First-principles data

## L12 Ru3Nb, (311) face, 7.0 Å film
DFT-r2SCAN results
E_surf: 2.88 J m⁻²

## orthorhombic Au2CoLa5 (space group Pbam, #55), (100) face, 4.5 Å film
DFT-HSE06 results
remark: doubtful: it includes the strain energy of another functional's geometry
E_surf: 0.66 J m⁻²

## triclinic CsGeTaS5 (space group P-1, #2), (010) face, 13.2 Å film
r2SCAN+D3(BJ)-ATM+SOC results
remark: doubtful: it includes the strain energy of another functional's geometry
E_surf: 0.32 J m⁻²

## SrGeN2 (space group P21/c), (001) surface, 13.1 Å film
PET-MAD-S 1.6 (machine-learned potential) results
E_surf: 1.29 J m⁻²

## Nb5Ru6Pt (space group Immm), (001) surface, 12.7 Å film
DFT-PBEsol results
E_surf: 2.76 J m⁻²

## trigonal SnGeSiO6 (space group P312, #149), (11-20) face, 9.6 Å film
DFT-HSE06 results
E_surf: 1.51 J m⁻²

## BeZnS2 (space group Cm), (11-20) surface, 7.2 Å film
MS1 results
remark: doubtful: it includes the strain energy of another functional's geometry
E_surf: 0.42 J m⁻²

## Ti4SnBiN2 (space group P-6m2), (11-20) surface, 4.8 Å film
AM05 results
remark: doubtful: it includes the strain energy of another functional's geometry
E_surf: 1.58 J m⁻²

## orthorhombic NbTa2AsP2 (space group Amm2, #38), (010) face, 5.0 Å film
vdW-DF results
remark: doubtful: it includes the strain energy of another functional's geometry
E_surf: 2.16 J m⁻²

## monoclinic In4La3Mg2 (space group C2/m, #12), (010) face, 5.0 Å film
DFT-PBEsol results
E_surf: 0.95 J m⁻²

## monoclinic ordered Hf0.5Ti0.5N (space group C2/m, #12), (100) face, 4.6 Å film
DFT (LDA) results
remark: doubtful: it includes the strain energy of another functional's geometry
E_surf: 3.46 J m⁻²

## rhombohedral W5Ta2 (space group R-3m, #166), (0001) face, 12.9 Å film
rMS-RPBEl results
remark: doubtful: it includes the strain energy of another functional's geometry
E_surf: 3.63 J m⁻²

## rhombohedral Ni4PdCo2 (space group R3m, #160), (11-20) face, 3.8 Å film
DFT-r2SCAN results
remark: doubtful: it includes the strain energy of another functional's geometry
E_surf: 2.16 J m⁻²

## monoclinic Zn8PdCa3 (space group C2/m, #12), (100) face, 8.7 Å film
DFT-HSE06 results
remark: doubtful: it includes the strain energy of another functional's geometry
E_surf: 0.80 J m⁻²

## monoclinic BiNbZr3 (space group C2/m, #12), (100) face, 10.9 Å film
SevenNet-0 (machine-learned potential) results
E_surf: 1.35 J m⁻²

## hexagonal ruthenium monoboride (space group P63/mmc, #194), (10-10) face, 4.9 Å film
DFT-r2SCAN results
E_surf: 2.34 J m⁻²